Computed values

Zr2Co5GeB2 [P4/mbm], (110) surface plane by r2SCAN meta-GGA → electron work function 4.2 eV
LiSiB [P6_3mc] by r2SCAN meta-GGA → formation energy from the elements -0.1 eV per atom
Sb2O5 [C2/c] by HSE06 hybrid DFT → calculated smallest direct band-gap energy E_g,dir 2.47 eV, ρ_calc 6.68 g/cc; vs experiment: density = 6.7 g/cm³
In4(P2O7)3 [C2], carriers: electrons by HSE06 hybrid DFT → m_e* (HSE06, lightest direction) 0.46 m_0, HSE06 conduction-band effective mass in the heavy-mass direction 0.52 m_0, assured electron density-of-states effective mass (HSE06) 0.48 m_0, HSE06 conduction-band complexity factor 1, assured n-type complexity factor calculated with the HSE06 hybrid functional 1, min[E_CB2(k) − E_CB1(k)] for k near the CBM (HSE06) 1.39 eV
Tl2Se [P-3m1] by r2SCAN+rVV10 → mean atomic volume 31 Å³/atom
Pr2TiN3 [C2/c], (11-1) surface plane by r2SCAN meta-GGA → electron work function 2.8 eV
Ti5Te4 [I4/m] by r2SCAN meta-GGA → ρ_calc 5.97 g/cc, energy above the lowest-energy combination of other phases -83 meV/atom, atomization energy per atom 4.40 eV per atom, density of states at the Fermi level 0.52 per eV per atom
Ni20Ga3B6 [Fm-3m], (111) surface plane by RPBE → E_ads of COOH (RPBE) -0.77 eV, E_ads of HCOO (RPBE) -1.21 eV, RPBE adsorption energy difference (COOH minus HCOO) 0.44 eV